Simulation summary

Crystal & Space group & System & lab value & Functional & Remark & E_vac − E_VBM [eV] \\
\hline
(111) α-germanium surface & - & H-terminated 19.7 Å slab & - & DFT-PBEsol & - & 4.33 \\
(100) monoclinic CoNbO₄ surface & C2/m, #12 & 11.5 Å thick film & - & BLYP & doubtful: the cells may differ in a second way, such as a distortion that only some of them made, so their differences needn't come from the stated change & 6.59 \\
(112̄0) trigonal Ge₃SSeTe surface & P3m1, #156 & 9.9 Å thick film & - & AM05 & - & 4.65 \\
(100) tetragonal hafnia surface & P4₂/nmc, #137 & 8.9 Å thick film & - & RPBE & - & 4.87 \\
wurtzite SnC & P63mc & (11-20) surface, 3.5 Å film, hydrogen-capped & - & DFT (LDA) & - & 5.63 \\
(110) B3 aluminum phosphide surface & - & 7.7 Å thick film & - & rSCAN & - & 6.11 \\
(0001) corundum-type indium(III) oxide surface & R3̄c, #167 & 4.9 Å thick film & In2O3 (Ia-3): ionisation energy = 8.15 eV & DFT-PBE & - & 5.62 \\
2H-SnS2 & P-3m1 & sheet, 2 layers & SnS2 (P-3m1): ionisation energy = 6.44 eV (single crystal, 300 K, slight surface contamination, possible band bending, XPS) & revPBE+D3(BJ) & - & 6.76 \\
antifluorite Na2S & Fm-3m & (111) surface, 11.3 Å film & - & DFT-PBE & - & 4.01 \\
(010) monoclinic Ga₂Al₂P₃As surface & Cm, #8 & 9.8 Å thick film & - & DFT (LDA) & - & 5.60 \\
In2SnSiO7 & Cm & (010) surface, 4.4 Å film & - & DFT-PBEsol & - & 6.30 \\
(100) orthorhombic CsCNS surface & Pnma, #62 & 7.9 Å thick film & - & DFT-PBEsol & - & 5.47 \\
(100) α-cristobalite silica surface & P4₁2₁2, #92 & 7.4 Å thick film & SiO2 (amorphous): ionisation energy = 9.4 eV & DFT (LDA) & - & 8.16 \\
(100) tetragonal ordered CdSe₀.₈Te₀.₂ surface & I4̄m2, #119 & 6.7 Å thick film & - & TPSS & - & 5.43 \\
(010) monoclinic AuAlC₂N₄ surface & C2/m, #12 & 7.9 Å thick film & - & DFT-PBEsol & - & 5.55 \\
cesium chloride & - & thin film exposing the (001) face, thickness of about 11 Å, with substitution of the outermost Cs by Tl & - & DFT-PBE & - & 6.18 \\
(110) zinc blende gallium nitride surface & F4̄3m, #216 & 11.3 Å thick film & GaN (P63mc): ionisation energy = 7.5 eV (p-type; sum of electron affinity and band gap) & DFT (LDA) & - & 6.06 \\
Cr2Se2Te & R3m & sheet, 1 layer & - & rev-vdW-DF2 & doubtful & 5.38 \\
SnSe2 & I-42d & (110) surface, 17.8 Å film & - & DFT-r2SCAN & - & 6.33 \\
(010) monoclinic AlInGa₄As₆ surface & Cm, #8 & 6.1 Å thick film & - & DFT (LDA) & - & 5.30 \\
(100) monoclinic ordered Mg₀.₅Zn₀.₅O surface & C2/m, #12 & 12.9 Å thick film & - & DFT-PBE & - & 5.21 \\
(001) tetragonal cadmium oxide surface & P4₂/mnm, #136 & 3.6 Å thick film & - & PBEsol+D3 & - & 5.75 \\
GeSiO4 & Cmmm & (010) surface, 15.3 Å film & - & HSE06@PBE & - & 9.02 \\
(010) monoclinic Li₃Zn₂SbO₆ surface & C2/m, #12 & 13.7 Å thick film & - & DFT-PBE & - & 5.62 \\